Calculated properties

crystal; symmetry; functional; result
Na2TlVBr6; P1, #1; r2SCAN+U+rVV10 shifted to the HSE06 gap; "calculated onset above band gap 0.09 eV; onset of direct absorption at 10 per μm 3.60 eV; direct absorption at 589 nm 0.00 per μm; efficiency of an ideal solar cell 0.5 μm thick by direct absorption 15.5 %"
Sc2HfZrAs4; P2/m, #10; r2SCAN meta-GGA; "permittivity at 633 nm (ε1) 6.8; permittivity at 633 nm (ε2) 9.0"
Sr6AsN2Cl3; C2/m, #12; r2SCAN + spin-orbit coupling; r2SCAN gap with the coupling 1.95 eV
RbInF4·2H2O; C2/c, #15; r2SCAN meta-GGA; "nearest neighbours (O–H) 1.00 Å; nearest neighbours (H–F) 1.52 Å; nearest neighbours (In–F) 2.07 Å; nearest neighbours (Rb–F) 2.86 Å"
CuBi; Pmma, #51; r2SCAN+rVV10; resistivity times mean free path along worst axis 75.0 ×10⁻¹⁶ Ω m²
BaAgIn2Ge; Imm2, #44; r2SCAN meta-GGA; "electrons per atom (filled shells, Ba 5p) 6.0; band centre from the Fermi level (filled shells, Ba 5p) -13.93 eV; electrons per atom (filled shells, Ag 4d) 9.8; band centre from the Fermi level (filled shells, Ag 4d) -4.92 eV; electrons per atom (filled shells, In 5s) 1.2; band centre from the Fermi level (filled shells, In 5s) -5.91 eV"
Mg3Au2Zn7; R-3m, #166; r2SCAN meta-GGA; "shear modulus 44.1 GPa; Young's modulus 113 GPa; Poisson ratio 0.29; density 7.78 g/cm³; hydrostatic bulk modulus 88.2 GPa; universal anisotropy index 0.16"
MnPd3In2; P4/mmm, #123; r2SCAN meta-GGA; "field gradient Vzz (Mn) 1.77 ×10²¹ V/m²; field gradient's asymmetry (Mn) 0.00; quadrupole coupling size (Mn) 14.1 MHz; highest NQR line (Mn) 4.23 MHz; field gradient Vzz (In) -2.04 ×10²¹ V/m²; field gradient's asymmetry (In) 0.00"